crystal	space group	method	remark	ΔH_f [eV/atom]
Bi2Cr2Al2O9	Pbam	PBE+U	-	-2.5
MnVO4	#65	DFT-PBEsol	doubtful	-2.2
Y2InAl2N5	R3m	DFT-PBEsol	-	-1.0
Mn2AuIn	P4/mmm	DFT (LDA)	doubtful: it includes the strain energy of another functional's geometry	0.3
Cd5S2Se2Te	I-4m2	WC	doubtful: it includes the strain energy of another functional's geometry	-0.5
ordered Ga0.5Al0.5	#8	SevenNet-0 (machine-learned potential)	-	0.0
AlBNP	#156	TPSS	doubtful: it includes the strain energy of another functional's geometry	-0.1
Cu2ScGaO4	#44	DFT-r2SCAN	-	-2.0